Crystal	Space group	Functional	Result
IrCoGeSi	P2$_{1}$, monoclinic	PET-OMat-S (machine-learned potential)	G$_{H}$ 55.91 GPa; E$_{VRH}$ 147.6 GPa; ν$_{VRH}$ 0.320; polycrystalline longitudinal sound velocity 4.387 km s⁻¹; S-wave velocity of the polycrystalline material 2.256 km s⁻¹; Debye temperature Θ$_{D}$ from the average sound velocity 317.5 K
Co$_{4}$IrPtNi$_{2}$Si$_{8}$	Cm, monoclinic	PET-OMat-S (machine-learned potential)	G$_{H}$ 78.04 GPa; E$_{VRH}$ 204.8 GPa; highest Gamma-point phonon wavenumber of the calculated cell 449.2 cm^-1; mixing energy relative to Co$_{2}$PtNiSi$_{4}$ and Co$_{2}$IrNiSi$_{4}$ in the Pm structure 0.750 meV per atom
IrNiSi$_{2}$	Pmc2$_{1}$, orthorhombic	PET-OMat-S (machine-learned potential)	G$_{H}$ 81.90 GPa; E$_{VRH}$ 214.2 GPa
Pt4SeS7	P3m1	PET-OMat-S+D3(BJ) (machine-learned potential)	G$_{H}$ 46.15 GPa; E$_{VRH}$ 111.2 GPa; elastic constant C$_{11}$ 206.5 GPa; elastic constant C$_{12}$ 56.09 GPa; elastic constant C$_{13}$ 31.10 GPa; elastic constant C$_{33}$ 51.11 GPa
Sc$_{3}$In$_{2}$Ga$_{3}$BAl$_{3}$N$_{12}$	P3, trigonal	PET-OMat-S (machine-learned potential)	G$_{H}$ 75.44 GPa; E$_{VRH}$ 195.4 GPa; highest Gamma-point phonon wavenumber of the calculated cell 753.1 cm^-1; mixing energy relative to Sc$_{3}$Ga$_{5}$BAl$_{3}$N$_{12}$ and Sc$_{3}$In$_{5}$BAl$_{3}$N$_{12}$ in the P31m structure -12.65 meV per atom; ν$_{VRH}$ 0.295; polycrystalline longitudinal sound velocity 7.408 km s⁻¹
GaAlInP$_{2}$As	Cm, monoclinic	MACE-MPA-0 (machine-learned potential)	G$_{H}$ 34.07 GPa; E$_{VRH}$ 88.50 GPa; highest Gamma-point phonon wavenumber of the calculated cell 403.8 cm^-1; mixing energy relative to GaAl$_{2}$P$_{2}$As and GaIn$_{2}$P$_{2}$As in the Cm structure 17.67 meV per atom; ν$_{VRH}$ 0.299; calculated Vickers hardness (empirical relation) 5.144 GPa
HgZn7Te8	Pm	PET-OMat-S (machine-learned potential)	G$_{H}$ 18.02 GPa; E$_{VRH}$ 47.03 GPa; ν$_{VRH}$ 0.305
ordered PbSe$_{0.8}$Te$_{0.2}$	R$\bar{3}$m, rhombohedral	GGA-PBEsol	G$_{H}$ 29.55 GPa; E$_{VRH}$ 74.49 GPa; elastic constant C$_{11}$ 89.75 GPa; elastic constant C$_{12}$ 25.66 GPa; elastic constant C$_{13}$ 40.46 GPa
CsRbPtCl$_{3}$Br$_{3}$	R3m, rhombohedral	PET-OMAD-S (machine-learned potential)	G$_{H}$ 5.41 GPa; E$_{VRH}$ 13.78 GPa; elastic constant C$_{11}$ 17.89 GPa; elastic constant C$_{12}$ 6.60 GPa; elastic constant C$_{13}$ 5.81 GPa; elastic constant C$_{33}$ 18.60 GPa
GeBi$_{2}$Te$_{4}$	R3m, rhombohedral	LDA	G$_{H}$ 27.08 GPa; E$_{VRH}$ 66.85 GPa; elastic constant C$_{11}$ 84.84 GPa; elastic constant C$_{12}$ 21.45 GPa; elastic constant C$_{13}$ 28.60 GPa
HfGe2SiO8	Cmmm	MACE-MPA-0 (machine-learned potential)	G$_{H}$ 134.7 GPa; E$_{VRH}$ 336.4 GPa; ν$_{VRH}$ 0.248
IrRuSe4	P21/c	MACE-MPA-0 (machine-learned potential)	G$_{H}$ 102.0 GPa; E$_{VRH}$ 254.7 GPa; highest Gamma-point phonon wavenumber of the calculated cell 253.9 cm^-1; mixing energy relative to RuSe$_{2}$ and IrSe$_{2}$ in the Pa$\bar{3}$ structure -24.30 meV per atom; ν$_{VRH}$ 0.248; polycrystalline longitudinal sound velocity 5.751 km s⁻¹
Sn3PbSe2S2	P4/mmm	PET-OMat-S (machine-learned potential)	G$_{H}$ 23.38 GPa; E$_{VRH}$ 60.31 GPa; ν$_{VRH}$ 0.290; polycrystalline longitudinal sound velocity 3.618 km s⁻¹; S-wave velocity of the polycrystalline material 1.969 km s⁻¹; Debye temperature Θ$_{D}$ from the average sound velocity 217.9 K
ordered Ba$_{0.25}$Sr$_{0.75}$Pb	Cm, monoclinic	PET-OMat-S (machine-learned potential)	G$_{H}$ 13.18 GPa; E$_{VRH}$ 33.97 GPa; highest Gamma-point phonon wavenumber of the calculated cell 107.4 cm^-1; mixing energy relative to BaPb and SrPb in the Cmcm structure 8.613 meV per atom; ν$_{VRH}$ 0.289; polycrystalline longitudinal sound velocity 2.603 km s⁻¹
In2Ga2MgCdO8	Pm	MACE-MPA-0+D3(BJ) (machine-learned potential)	G$_{H}$ 45.40 GPa; E$_{VRH}$ 123.3 GPa; highest Gamma-point phonon wavenumber of the calculated cell 607.7 cm^-1; mixing energy relative to InGaMgO$_{4}$ and InGaCdO$_{4}$ in the R3m structure 7.162 meV per atom; ν$_{VRH}$ 0.358; polycrystalline longitudinal sound velocity 5.839 km s⁻¹
AlInPO$_{5}$	P1, triclinic	SevenNet-l3i5+D3(BJ) (machine-learned potential)	G$_{H}$ 40.69 GPa; E$_{VRH}$ 101.3 GPa; highest Gamma-point phonon wavenumber of the calculated cell 1081 cm^-1; mixing energy relative to In$_{2}$PO$_{5}$ and Al$_{2}$PO$_{5}$ in the P$\bar{1}$ structure -36.44 meV per atom; ν$_{VRH}$ 0.244; polycrystalline longitudinal sound velocity 5.208 km s⁻¹